Formula  Case  Method  Remark  Result
amorphous In-Ga oxide (In:Ga = 1:5)  O atom (bonded to 3 Ga; 3.00 Å from the defect) at an O vacancy holding two H (charge 0; as two H on metals; the missing O was bonded to 1 In and 2 Ga; nearest metals Ga at 2.0 Å, In at 2.0 Å, Ga at 2.4 Å, Ga at 3.0 Å and Ga at 3.2 Å)  HSE06 on r2SCAN geometries  such values missed their lab check; a learned potential made the glass  quadrupole coupling C_Q of ¹⁷O 5.59 MHz
amorphous In-Ga-O with In:Ga = 2:1  O atom (bonded to 3 In and 1 Ga; 3.63 Å from the defect) at an O vacancy with one H 2.8 Å away (charge -1; as H on metal; the missing O was bonded to 2 In and 2 Ga; the metals nearest to the vacant site are In at 1.8 Å, Ga at 1.9 Å, In at 2.2 Å, Ga at 2.5 Å and Ga at 3.6 Å)  HSE06 on r2SCAN geometries  such values missed their lab check; a learned potential made the glass; metals trap two of the electrons, and in HSE06 such forms are almost never as stable as charge +1; includes a lasting rearrangement of the glass; the sign means little, as η is near 1  quadrupole coupling C_Q of ¹⁷O -3.79 MHz
amorphous In-Zn-O with In:Zn = 5:1  O atom (bonded to 4 In; 3.60 Å from the defect) at an O vacancy (charge 0; the missing O was bonded to 3 In and 1 Zn; nearest metals In at 2.0 Å, In at 2.2 Å, In at 2.5 Å, Zn at 3.3 Å and In at 3.5 Å)  r²SCAN  such values missed their lab check; a learned potential made the glass; it may ionize in a larger cell  quadrupole coupling C_Q of ¹⁷O 1.89 MHz; field-gradient asymmetry η 0.71
amorphous indium gallium zinc oxide with an atomic ratio of In:Ga:Zn = 2:3:1  O atom (bonded to 1 In and 2 Ga at 1.81 to 2.09 Å), defect-free, quenched sample 6  HSE06 on r2SCAN geometries  such values missed their lab check; a learned potential made the glass  quadrupole coupling C_Q of ¹⁷O 4.68 MHz
amorphous Ga-Zn oxide (Ga:Zn = 5:1)  O atom (bonded to 3 Ga; 3.21 Å from the defect) at an O vacancy (charge +2; the missing O was bonded to 3 Ga; nearest metals Ga at 1.7 Å, Ga at 2.4 Å, Ga at 2.7 Å, Ga at 2.9 Å and Ga at 3.2 Å)  HSE06 on r2SCAN geometries  such values missed their lab check; a learned potential made the glass  quadrupole coupling C_Q of ¹⁷O 5.18 MHz
amorphous indium gallium zinc oxide with an atomic ratio of In:Ga:Zn = 3:2:1  O atom (bonded to 1 In, 1 Ga and 1 Zn at 1.84 to 2.15 Å), defect-free, quenched sample 7  r²SCAN  such values missed their lab check; a learned potential made the glass  quadrupole coupling C_Q of ¹⁷O 4.02 MHz; field-gradient asymmetry η 0.50
amorphous In-Ga oxide (In:Ga = 1:2)  O atom (bonded to 1 In and 2 Ga; 2.38 Å from the defect) at interstitial H (charge +1; as a hydroxyl; nearest metals Ga at 2.3 Å, Ga at 2.4 Å, In at 2.8 Å, Ga at 3.0 Å and Ga at 3.0 Å)  HSE06 on r2SCAN geometries  such values missed their lab check; a learned potential made the glass  quadrupole coupling C_Q of ¹⁷O 5.28 MHz
amorphous In-Ga-O with In:Ga = 1:1  O atom (bonded to 3 In and 1 Ga at 1.99 to 2.26 Å) (the lower in coupling of 2 such), defect-free, quenched sample 6  HSE06 on r2SCAN geometries  such values missed their lab check; a learned potential made the glass  quadrupole coupling C_Q of ¹⁷O -2.05 MHz